First-principles data

Crystal, Symmetry, Functional, Result
MnCoP₄, P2₁2₁2, r²SCAN, volumetric mass density 5.15 g/cm3; decomposition energy (negative if stable) 91 meV per atom; E_coh per atom 4.02 eV per atom; DOS(EF) 0.14 per eV per atom
ordered Sn₂SiSe₁.₅S₂.₅, P1, r²SCAN+rVV10, volumetric mass density 4.33 g/cm3; decomposition energy (negative if stable) 37 meV per atom; E_coh per atom 3.92 eV per atom